First-principles data

r2SCAN+D4 run on H4 V2 Zr1 [I4₁/a] finished: net magnetic moment μ = 0.00 μB/atom
PBEsol+DMFT at 600 K run on K1 O4 V2 [C2/m], double counting: following, kelvin: 600 finished: proportion of states on the magnetic ions at the poorer edge of the DMFT band gap, defined as 0 if the gap is absent or set by a broad band = 0.0 %
r2SCAN run on thortveitite-type Ca2As2O7 [C2/m] finished: enthalpy of formation = -2.27 eV atom⁻¹
r2SCAN run on Ba2 Ge2 O1 S6 Zn1 [P4̄2₁m] finished: calculated minimum vertical gap between the valence and conduction bands = 2.65 eV
HSE06 run on Al1 Cu4 F15 K4 [Pm] finished: maximum local magnetic moment = 0.82 μ_B, Js = 0.00 T, FM stabilisation energy against the most favourable competing order = -36 meV per magnetic atom
PBE0 run on F6 In1 Li1 Rb2 [Fm3̄m] finished: calculated electronic band gap = 8.56 eV
r2SCAN+U run on O1 V1 [P6̄m2] finished: enthalpy of formation = -1.76 eV atom⁻¹; vs lab value: O1 V1 (face-centred cubic, Fm-3m): formation enthalpy -431.8 kJ/mol (298 K)
r2SCAN run on Bi4 Pb1 Rb1 Ti3 [P6/mmm] finished: crystallographic density Dx = 7.57 g/cm3, cohesive energy = 3.30 eV atom⁻¹, Fermi-level density of states = 0.59 per eV per atom
r2SCAN run on As1 Na1 [P2₁/c] finished: calculated electronic band gap = 0.90 eV
r2SCAN run on Cs4 Se9 Sn3 Sr1 [R3] finished: shear modulus G = 10 GPa, Young's modulus (Y) = 25 GPa
r2SCAN run on Pd1 Sb3 Zr5 [P6₃/mcm] finished: crystallographic density Dx = 8.08 g/cm3, energy relative to the most stable decomposition products = -40 meV atom⁻¹, cohesive energy = 5.30 eV atom⁻¹, Fermi-level density of states = 0.60 per eV per atom
r2SCAN run on Fe6 Ga1 Pt1 [Fm3̄m] finished: volume per atom = 12.7 Å³/atom
DD-r2SCANH run on Al3 B1 O16 P4 [I4̄] finished: calculated electronic band gap = 11.00 eV
r2SCAN run on zircon-type ScAsO4 [I41/amd] finished: enthalpy of formation = -2.47 eV atom⁻¹
PBE run on Ca1 Eu1 Gd2 O5 [Cmcm] finished: net magnetic moment μ = 0.00 μB/atom
r2SCAN run on KPd2O3 [R-3m] finished: enthalpy of formation = -0.93 eV atom⁻¹
r2SCAN run on Cr1 La1 Li3 N3 [R3̄] finished: net magnetic moment μ = 0.00 μB/atom
PBE run on Cr1 Cs2 F6 Tl1 [Fm3̄m] finished: net magnetic moment μ = 0.00 μB/atom
r2SCAN run on Al1 Be4 Cu1 [F4̄3m] finished: crystallographic density Dx = 3.70 g/cm3, cohesive energy = 3.87 eV atom⁻¹, Fermi-level density of states = 0.12 per eV per atom
r2SCAN run on Nowotny–Juza LiZnAs finished: volume per atom = 17.2 Å³/atom
r2SCAN+rVV10 run on Ag1 Cs1 Te1 [I4/mmm] finished: crystallographic density Dx = 4.15 g/cm3, cohesive energy = 2.76 eV atom⁻¹
r2SCAN+rVV10 run on Cl6 Cu1 Mo1 Rb2 [P6̄m2] finished: volume per atom = 24.5 Å³/atom
PBE run on Ag1 Ba1 F4 [I4/mcm] finished: maximum local magnetic moment = 0.52 μ_B, Js = 0.00 T, FM stabilisation energy against the most favourable competing order = -4 meV per magnetic atom
PBE run on Li5 Si2 [R3̄m] finished: enthalpy of formation = -0.28 eV atom⁻¹
HSE06 run on ZnI2 [P63mc] finished: calculated minimum vertical gap between the valence and conduction bands = 1.86 eV; vs lab value: ZnI2 (I41/acd): band gap 4.75 eV
r2SCAN+U run on Ge2 O6 V1 [Pmn2₁] finished: calculated electronic band gap = 1.23 eV
r2SCAN run on Pd2 Ti1 [Immm] finished: shear modulus G = 56 GPa, Young's modulus (Y) = 151 GPa
r2SCAN run on ordered Ta₀.₅Nb₀.₅Co₂In [R3̄m] finished: maximum local magnetic moment = 1.24 μ_B, Js = 0.40 T, absolute spin polarisation at the Fermi level = 98 %, FM stabilisation energy against the most favourable competing order = 97 meV per magnetic atom
PBE run on Ba2 Bi2 Hg1 [Ibam] finished: volume per atom = 40.9 Å³/atom
r2SCAN+rVV10 run on Bi1 Fe2 K1 O5 [P4/mmm] finished: maximum local magnetic moment = 3.52 μ_B, Js = 0.00 T, FM stabilisation energy against the most favourable competing order = -421 meV per magnetic atom
r2SCAN+rVV10 run on CoFeSe4 [P21/c] finished: volume per atom = 16.3 Å³/atom
r2SCAN+rVV10 with independent particles and HSE06's gap, at long wavelengths run on vacancy-ordered double perovskite Rb₂PtBr₆, gap: HSE06, wavelength: 589, thickness: 500 finished: independent-particle refractive index in the long-wavelength limit = 2.11, independent-particle birefringence Δn in the long-wavelength limit = 0.000